Q: What does r²SCAN+rVV10 give for AlMe2Cl adsorbed on hydroxylated monoclinic ZrO2(001), with 7.5 bridging OH per nm² (coverage 0.93 per nm², intact)?
A: The shortest bond from adsorbate Cl to surface Zr is 2.80 angstrom, the shortest bond from adsorbate Al to surface O is 1.82 angstrom, the largest change in Al–Cl bond distance upon adsorption is 0.151 angstrom and the largest change in Al–C bond distance upon adsorption is 0.042 angstrom.